DFT results

| Crystal | Symmetry | Case | Method | Remark | Result |
|---|---|---|---|---|---|
| dissociation of an isolated CrOBr3 molecule into CrBr3 and O⁻ upon capture of a free electron | - | - | CCSD(T)//ωB97X-D3(BJ) | not checked against measurements; some of this molecule's thresholds have a large triples correction | thermochemical threshold at 0 K 3.14 eV |
| wurtzite GaN | P63mc | Gd on Ga's site, neutral | HSE | from a small supercell, whose images affect the defect strongly | on-site force constant of Gd along the softest direction 19.1 eV/Å²; on-site force constant of Gd along the intermediate principal axis 22.6 eV/Å²; largest eigenvalue of the on-site force-constant matrix of Gd 22.6 eV/Å² |